First-principles data

compound; system; theory; remark; abs(E_domain 1 − E_domain 2) of the defect [eV]
La in place of Hf paired with a vacancy of O at the 180° domain wall on (010) in polar orthorhombic (Pca21) HfO2; with the tetragonal pattern kept and the polar layers in register, charge +1, defect at (0, 0, 0) and (-0.25, -0.25, -0.25) of the non-polar parent's cell, 3-fold O site, one defect per 53 Å² of wall; LDA on r²SCAN+rVV10 geometries; "not checked against measurements; the defect's form is only metastable; uncorrected for its images' field, which can attract the wall; the defect changes its form as the wall passes"; 0.320